| compound | symmetry | case | theory | remark | result |
|---|---|---|---|---|---|
| shorted capacitor of wurtzite Al0.67Sc0.33N (0001) on Pt(111) and under Nb-ended NbN(111) | - | 8 cation planes thick, ordered alloy with zigzag chains of the rarer cation, fcc Pt and rock-salt NbN strained to fit the film, abrupt single-domain model, polarized toward the top interface | r2SCAN+rVV10 | the same calculation in HSE06 missed its lab check; the top electrode is strained by up to 5.0%; a band edge is near the Fermi level in r2SCAN+rVV10, so carriers may spill into the film | φ_Bn at the interface where P points from the electrode into the film 1.60 eV; Φ_n (P pointing toward the interface) 0.24 eV; hole injection barrier at the electrode from which the polarization points away 1.31 eV; Φ_p (P pointing toward the interface) 2.67 eV |
| the gas-phase ligand exchange ZrF4 + TiCl4 → ZrClF3 + TiCl3F | - | - | PBE0-D3(BJ)//ωB97X-D3(BJ) | not checked against measurements | enthalpy of reaction at 298 K -1.0 kJ/mol |
| non-crystalline In-Ga oxide of metal composition In:Ga = 2:1 | - | O atom (bonded to 3 In and 1 Ga; 2.49 Å from the defect) at an O vacancy with one H 4.3 Å away (charge -1; as H on metal; the missing O was bonded to 2 In and 1 Ga; the metals nearest to the vacant site are In at 1.8 Å, In at 2.0 Å, In at 2.2 Å, In at 2.3 Å and In at 3.8 Å) | HSE06 on r2SCAN geometries | such values missed their lab check; a learned potential made the glass; it may ionize in a larger cell; metals trap two of the electrons, and in HSE06 such forms are almost never as stable as charge +1; the sign means little, as η is near 1 | ¹⁷O quadrupole coupling C_Q (eQV_zz/h) 1.08 MHz |
| Ge | Fd-3m | interstitial O at the perfect screw dislocation, Burgers vector 1/2⟨110⟩, line along ⟨110⟩, core structure: glide set, reconstructed with a double period, one defect per 16.1 Å of line | DFT (r2SCAN) | this method missed its lab check in Si; the clean dislocation would itself be charged | E_b to the dislocation (q = 0, E_b > 0 attractive) 1.28 eV |